Computed values

r2SCAN meta-GGA run on amorphous In-Ga mixed oxide with a molar In-to-Ga ratio of 3:1, In atom (bonded to 5 O; 3.62 Å from the defect) at an O vacancy (charge +2; the missing O was bonded to 3 In; nearest metals In at 2.2 Å, In at 2.3 Å, In at 2.3 Å, In at 3.6 Å and In at 3.6 Å) (remark: not checked against measurements; a learned potential made the glass; without the cell's charged background, about 0.2 eV higher per unit of positive charge; with the core hole its sign may differ) finished: In 1s XPS binding energy shift (initial-state approximation) referenced to the mean of all In sites in the defect-free film = -0.08 eV, ΔE_B(In 1s, initial state) with respect to the same site in the defect-free cell = -0.13 eV
r2SCAN on HSE06 geometries run on wurtzite AlN (P63mc), vacancy of N, charge 0, spin 1/2, about Cs symmetry, nucleus: Al with 3 N at 1.88 to 1.90 Å, with the most spin finished: quadrupole coupling constant C_Q(²⁷Al) = 8.03 MHz, N↑ − N↓ in the atom's Voronoi cell = 0.173 electrons
rev-vdW-DF2 run on hydroxylated m-HfO2(-111) surface (OH coverage: 2.3 nm⁻² terminal, 2.3 nm⁻² bridging), band of the Hf-O stretch of OH bonded to Hf (mixed with the motion of the slab's own bonds; one mode per cell) at the reacting site before the step O-H* + HfBr4 → O-HfBr3* + HBr, slab model with a cell area of 1.3 nm² (remark: not checked against measurements; less sure, as it couples to atoms that were held) finished: surface-normal component of the infrared intensity per cell = 22 km/mol
r2SCAN meta-GGA run on LiRuIn2 (Fm-3m), r2SCAN-relaxed structure finished: ρ₀ × λ, isotropic constant electron mean free path = 9.90 ×10⁻¹⁶ Ω m²
optB88-vdW//rev-vdW-DF2 run on Ni(CH2CHCH2)2* → Ni(CH2CHCH2)* + CH2CHCH2* on Si-terminated NiSi2(111) (remark: this method puts whole depositions too far uphill) finished: reaction energy at infinite separation of the adsorbed species = -0.49 eV
LAK + Boltzmann transport with a constant mean free path run on CuBe (Pm-3m), r2SCAN structure (remark: the same calculation in r2SCAN missed its lab check) finished: ordinary low-field Hall coefficient R_H at 295 K (negative for electrons) = 0.459 ×10⁻¹⁰ m³/C
LAK on r2SCAN geometries run on low-density a-InGaZnO4 model with ρ = 4.75 g·cm⁻³, In atom (with a share of the trapped electrons; neighbours O at 2.13, 2.14, 2.18 and 2.19 Å; nearest metal Ga at 2.66 Å; 2.27 Å from the defect) at an O vacancy holding one H (charge -1; as H on metal; the missing O was bonded to 1 In and 2 Ga; nearest metals Ga at 1.6 Å, Ga at 1.8 Å, In at 2.3 Å, Zn at 3.2 Å and Zn at 3.2 Å) (remark: such values missed their lab check, which had only other elements; a learned potential made the glass; metals trap two of the electrons, and in HSE06 such forms are almost never as stable as charge +1) finished: ¹¹⁵In C_Q = 236 MHz, quadrupolar asymmetry parameter η_Q = 0.26
harmonic transition-state theory on optB88-vdW//rev-vdW-DF2 run on the reaction Mo(CH3)F5* + H* → MoF5* + CH4* on Mo(110) (remark: the same calculation in rev-vdW-DF2 missed its lab check on barriers; only an estimate, as no saddle converged; a reactant or product has no intact minimum) finished: base-10 logarithm of the per-site reverse rate constant in s⁻¹ at 300 °C and unit coverages = -3.9
rev-vdW-DF2 run on C in place of one Ni atom in the top plane of the ferromagnetic Ni(111) surface, C shifts off the site during geometry optimization (remark: this method missed its lab check on pure metals) finished: E_f(C_Ni) referenced to CH4(g) − 2 H2(g) and to FM bulk Ni = 2.40 eV, segregation energy relative to the equivalent site 4.0 Å below the surface (negative if this site is favored) = -0.72 eV
PBEsol on r2SCAN+rVV10 geometries run on perovskite SrHfO3 with 1 Sc_Hf and 1 Nb_Hf substitutions in 8 formula units, lowest-energy configuration found, zero stress, space group P-1, pseudocubic axes with a ≤ b ≤ c (remark: not checked against measurements) finished: mean Born effective charge Z*_aa of O = -2.75 e, bb component of the Born effective charge tensor averaged over O sites = -2.78 e, mean cc component of the Born effective charge tensor of O = -2.78 e
ωB97M-V/C-PCM//B3LYP-D4 run on aqueous cleavage of the Si-Si bond of SiH2(OH)-SiH2PH2 (a cluster model of phosphorus-doped silicon) by F⁻, 1 M etchant, 3 more waters treated explicitly, associative channel (remark: this method missed its lab check) finished: ΔG(separated reactants → product complex) at 25 °C = -68.3 kJ mol⁻¹
r2SCAN+rVV10 run on F-bearing a-Al2O3 + 3.6 HF(ads)/nm² in a rearranged geometry, in-plane supercell area: 1.11 nm2 (remark: a rebuilt layer, which a real surface needn't reach; from a provisional projection; one patch of a glass that a learned potential made) finished: initial-state average ICOHP of the back bonds to Al left unbroken, for surface O that gains 1 added H neighbors = -6.01 eV, ⟨ICOHP⟩ of intact O–Al backbonds, after modification, surface O with 1 added H = -5.53 eV
transition-state theory on r2SCAN-D4//PBE0-D3(BJ) run on the gas-phase reaction AlCl2(NHtBu) → AlCl2(NH2) + Me2C=CH2 (remark: not checked against measurements) finished: log10 of the HPL rate constant k∞ in s⁻¹ at 200 °C = -16.2, log10 of the HPL rate constant k∞ in s⁻¹ at 300 °C = -10.9, log10 of the HPL rate constant k∞ in s⁻¹ at 400 °C = -7.1
rev-vdW-DF2//r2SCAN+rVV10 run on Ru(EtCp)2 adsorbed on hydroxylated monoclinic ZrO2(-111), with 4.5 bridging OH per nm², undissociated, 0.75 molecules/nm² (remark: not checked against measurements) finished: adsorption energy E_ads (negative = exothermic) = -0.84 eV
binary-encounter-Bethe (BEB) theory on Hartree-Fock orbitals with an ωB97M-V threshold run on gaseous Si(iPr)3, name: triisopropylsilicon (remark: not checked against measurements) finished: total ionization cross section at an incident electron energy of 50 eV = 26.4 Å², total ionization cross section at an incident electron energy of 70 eV = 27.8 Å², total ionization cross section at an incident electron energy of 100 eV = 26.8 Å², total ionization cross section at an incident electron energy of 200 eV = 21.0 Å², total ionization cross section at an incident electron energy of 500 eV = 12.1 Å², total ionization cross section at an incident electron energy of 1000 eV = 7.32 Å²
RPBE//r2SCAN+rVV10 run on otherwise H-terminated Si(001)-(2×1) with rebonded SB steps, reaction Si3H8(g) → Si2H5* + SiH3* (dissociative adsorption) at two neighbouring rebonded atoms at a step's foot (bare Si and bare Si), 4.73 nm² simulation cell (remark: not checked against measurements) finished: precursor-state adsorption energy before reaction (negative = bound) = 0.29 eV, energy change on going from the separated reactants to the product = -1.97 eV